First-principles data

revPBE+D3(BJ) run on CaAl2Ge2(11-20) surface in P-3m1, film thickness 8.4 Å (remark: doubtful: it includes the strain energy of another functional's geometry) finished: surface energy = 1.15 J/m²
GGA-PBE run on anti-NiAs-type niobium nitride, substitutional P on the N site (P(N)), with 5.56% phosphorus finished: lattice constant a = 3.013 Å, lattice constant c = 5.607 Å, mean distance from the doped site to its 6 nearest neighbours = 2.355 Å, change in volume per atom = 2.810 %
GGA-PBE run on Ga2PBi in R3m finished: theoretical band gap = 0.00 eV
PET-OMat-S+D3(BJ) (machine-learned potential) run on Mg2Cd2HgTe5 in C2 finished: formation energy = -0.48 eV per atom
LDA run on Sn2SeS3, neutral S-on-Sn antisite (next to 4 S and 2 Se) in a sheet, 36-atom cell finished: ionization energy = 6.64 eV
PET-OMat-S (machine-learned potential) run on FeSi-type cobalt monogermanide, neutral Co monovacancy (V(Co)), Co-rich limit, 32-atom supercell finished: formation energy = 0.61 eV
GGA-PBEsol run on La2FeAlO6 in R-3 finished: lattice constant a = 5.472 Å, lattice constant c = 13.19 Å
GGA-PBE run on PtNiGeSi(010) surface in Pmc21, film thickness 5.9 Å (remark: doubtful: it includes the strain energy of another functional's geometry) finished: surface energy = 1.61 J/m²
GGA-PBE run on NaBaGa3P4 in P-43m (remark: doubtful) finished: density of states within about 0.4 eV of the Fermi level = 0.156 states/eV per atom
HSE06@PBE run on CdZnSe2 in P3m1, (11-20) surface, 6.2 Å film finished: electron affinity = 3.62 eV
SevenNet-0 (machine-learned potential) run on Na2AuSn in F-43m, neutral interstitial O (O(i)), 32-atom simulation cell, with respect to the elemental phases finished: formation energy = -1.68 eV
GGA-PBE run on LiCrSSe(11-20) surface in R3m, film thickness 3.6 Å finished: magnetic moment = 0.75 μB per atom